Simulation summary

Ba$_2$WO$_5$ (Pnma), uniaxial strain ε = +1.2% along [100] by CHGNet 0.3.0+D3(BJ) (machine-learned potential) -> E(ε) − E(0) 0.579 meV atom⁻¹, tension-positive uniaxial stress 0.948 GPa
delafossite LaCuO$_2$, uniaxial strain ε = +3% along [11$\bar{2}$0] by LDA -> E(ε) − E(0) 5.934 meV atom⁻¹, tension-positive uniaxial stress 3.680 GPa
Ge$_2$N$_2$O (Cmc2$_1$), uniaxial strain ε = +1% along [010] by r²SCAN -> E(ε) − E(0) 0.642 meV atom⁻¹, tension-positive uniaxial stress 1.501 GPa
AgBiOSe (P4/nmm), +3% (110) biaxial strain by LDA -> E(ε) − E(0) 15.04 meV atom⁻¹, half-trace of the in-plane stress tensor (compression negative) 4.165 GPa
CuAlSnSe$_4$ (I$\bar{4}$), -1% (001) biaxial strain by PET-OMAD-S (machine-learned potential) -> E(ε) − E(0) 0.761 meV atom⁻¹, half-trace of the in-plane stress tensor (compression negative) -0.509 GPa
BaMg$_2$O$_3$ (Immm), -1.5% (010) biaxial strain by rigid-ion Morse (force field) -> E(ε) − E(0) 3.648 meV atom⁻¹, half-trace of the in-plane stress tensor (compression negative) -3.021 GPa
fluorite CdF2 (Fm-3m), -0.75% uniaxial strain along [111] by rev-vdW-DF2 -> E(ε) − E(0) 0.221 meV atom⁻¹, tension-positive uniaxial stress -0.445 GPa
CsCl-type NiMn, uniaxial strain ε = +4.5% along [111] by MEAM (force field) -> E(ε) − E(0) 15.06 meV atom⁻¹, tension-positive uniaxial stress 8.840 GPa
Bi$_3$SbS$_4$Br$_4$ (P1), +1.2% (100) biaxial strain by LDA -> E(ε) − E(0) 1.388 meV atom⁻¹, half-trace of the in-plane stress tensor (compression negative) 0.699 GPa
AlB$_3$N$_4$ (P$\bar{4}$3m), uniaxial strain ε = +3% along [111] by GGA-PBEsol -> E(ε) − E(0) 12.17 meV atom⁻¹, tension-positive uniaxial stress 18.44 GPa
Sn$_4$TiS$_4$Se$_6$ (P3m1), +0.75% (0001) biaxial strain by LDA -> E(ε) − E(0) 1.024 meV atom⁻¹, half-trace of the in-plane stress tensor (compression negative) 0.936 GPa
SrMg$_3$SnN$_4$ (Cm), +1.5% (001) biaxial strain by rMS-RPBEl -> E(ε) − E(0) 2.720 meV atom⁻¹, half-trace of the in-plane stress tensor (compression negative) 2.152 GPa
Ag2HgGeSe2Te2 (Fmm2), -1.5% uniaxial strain along [100] by r2SCAN+D3(BJ)-ATM -> E(ε) − E(0) 0.691 meV atom⁻¹, tension-positive uniaxial stress -0.508 GPa
Cu$_2$CrS$_4$ (P$\bar{4}$2m), -2% (001) biaxial strain by LDA -> E(ε) − E(0) 7.558 meV atom⁻¹, half-trace of the in-plane stress tensor (compression negative) -3.148 GPa
Cd4Hg2STe5 (P3m1), +2% biaxial strain in the (0001) plane by PET-OMAD-S (machine-learned potential) -> E(ε) − E(0) 5.682 meV atom⁻¹, half-trace of the in-plane stress tensor (compression negative) 1.387 GPa
rhombohedral graphite (carbon) (R$\bar{3}$m), -2.4% (0001) biaxial strain by r2SCAN+rVV10 -> E(ε) − E(0) 43.48 meV atom⁻¹, half-trace of the in-plane stress tensor (compression negative) -34.91 GPa
silicon carbide (SiC) (P$\bar{6}$m2), uniaxial strain ε = -2% along [0001] by r2SCAN+rVV10 -> E(ε) − E(0) 0.628 meV atom⁻¹, tension-positive uniaxial stress -0.665 GPa
BaGeAs$_2$O$_8$ (C2/m), under biaxial strain of -3% in the (001) plane, other dimensions fixed by rMS-RPBEl -> E(ε) − E(0) 18.33 meV atom⁻¹, half-trace of the in-plane stress tensor (compression negative) -6.275 GPa
In$_4$N$_2$PAs (I$\bar{4}$), under biaxial strain of +3% in the (001) plane, other dimensions fixed by HSE06 -> E(ε) − E(0) 22.73 meV atom⁻¹, half-trace of the in-plane stress tensor (compression negative) 5.174 GPa
AlInGa2N2As2 (Pm), +4.5% biaxial strain in the (001) plane by PET-OMat-S (machine-learned potential) -> E(ε) − E(0) 38.03 meV atom⁻¹, half-trace of the in-plane stress tensor (compression negative) 7.227 GPa
SiSn (Imm2), uniaxial strain ε = -4.5% along [001] by MACE-MPA-0 (machine-learned potential) -> E(ε) − E(0) 7.368 meV atom⁻¹, tension-positive uniaxial stress -1.721 GPa
MgSnO$_2$ (I4mm), under biaxial strain of +1% in the (100) plane, other dimensions fixed by r2SCAN+D3(BJ) -> E(ε) − E(0) 1.453 meV atom⁻¹, half-trace of the in-plane stress tensor (compression negative) 1.346 GPa
kesterite-type CZTS, +3.6% (001) biaxial strain by LDA -> E(ε) − E(0) 12.78 meV atom⁻¹, half-trace of the in-plane stress tensor (compression negative) 3.028 GPa
SnPb2O4 (P1), +3% biaxial strain in the (001) plane by r2SCAN+rVV10 -> E(ε) − E(0) 10.69 meV atom⁻¹, half-trace of the in-plane stress tensor (compression negative) 3.211 GPa